DFT results

| formula | space group | case | method | remark | mean distance to the nearest neighbour [Å] | distance between the film's outermost nuclei [Å] | shortest distance between two atoms [Å] |
|---|---|---|---|---|---|---|---|
| D022-ordered Ni3Cr(100) | - | 5.2 Å thin film | GGA-PBEsol | not the ground state | 2.408 | 3.479 | 2.390 |
| Sn2CuAu(11-20) | P-3m1, #164 | 6.3 Å thin film | GGA-PBEsol | - | 2.650 | 4.197 | 2.614 |